First-principles data

DFT (PBEsol) run on Ni₃AuZn₂ intermetallic (space group P4/mmm, #123), (110)-oriented surface, t_film = 7.9 Å finished: density of states within about 0.2 eV of the Fermi level = 0.510 states/eV per atom
optPBE-vdW run on copper selenide (Cu₈Se) (space group I4/mmm, #139) finished: density of states within about 0.2 eV of the Fermi level = 0.312 states/eV per atom
DFT (PBEsol) run on La2BiTe (space group R-3m), (11-20) surface, 9.2 Å film finished: density of states within about 0.2 eV of the Fermi level = 0.576 states/eV per atom
SOGGA run on CoPtNi₂Al₂ intermetallic (space group P4mm, #99), (110)-oriented surface, t_film = 4.0 Å finished: density of states within about 0.2 eV of the Fermi level = 0.887 states/eV per atom, spin polarisation near the Fermi level = -23.45 %, largest spin moment on one atom = 1.227 μB